Simulation summary

formula  symmetry  method  surface energy [J m⁻²]
Y3Te2Se(01-12) slab  P-3m1  r²SCAN  0.36